First-principles data

| compound | space group | functional | remark | H$_2$AlCl$_5$–H$_2$InCl$_5$ mixing energy (P1 endmembers as reference) [meV per atom] |
|---|---|---|---|---|
| H4AlInCl10 | P1 | r2SCAN+D3(BJ) | doubtful: it includes the strain energy of another functional's geometry | -0.339 |